## AuIn$_{5}$S$_{8}$ in F$\bar{4}$3m, no. 216, electron carriers
r2SCAN + SOC results
remark: The undoped crystal's own electrons and holes change the coefficient by 10 μV/K or more up to 10¹⁸ per cm³ at 300 K, up to 10¹⁹ at 600 K and up to 10¹⁹ at 900 K, and the second set's often at heavier doping and lower temperature too. Those values hang on the gap, and on giving electrons and holes the same relaxation time. r2SCAN usually makes a gap too narrow. HSE06 gives these bands a gap of 0.56 eV
absolute Seebeck coefficient S(T = 300 K) at doping level N = 1e+18 cm⁻³: -107 uV/K
absolute Seebeck coefficient S(T = 300 K) at doping level N = 1e+19 cm⁻³: -73 uV/K
absolute Seebeck coefficient S(T = 300 K) at doping level N = 1e+20 cm⁻³: -23 uV/K